DFT results

When a C atom (bonded to F and 2 C; one of 2 alike) of intact adsorbed hexafluorobutadiene on p(2×2) asymmetric-dimer phase of clean Si₀.₅Ge₀.₅(100) (surface coverage 0.82 nm⁻²) is calculated with r²SCAN+rVV10 (remark: one random arrangement of the alloy), the C–F bond length is 1.33 angstrom, the shortest C–C bond length is 1.34 angstrom, the largest bond length d(C–C) is 1.50 angstrom and the height above the topmost non-hydrogen atom of the adsorbate-free surface is 2.2 angstrom.
We ran r²SCAN+rVV10 on a C atom (in CF; bonded to F, and to 2 Si and 2 Ti of the surface) of reacted CF2 (split into CF (on Si and Ti) and F (on Ti)) on bare C54-TiSi2(001) (coverage 0.64 per nm²) (remark: the thin slab distorts; the surface is metastable, as it has a lower form; other products may be lower) and found that its C–F bond length is 1.40 angstrom, its distance from adsorbate C to the bonded surface Si atom is 1.86 angstrom, its distance from C to the nearest surface Ti atom is 2.44 angstrom, its longest C–Ti bond length to the surface is 2.45 angstrom and its height above the topmost non-hydrogen atom of the adsorbate-free surface is 0.9 angstrom.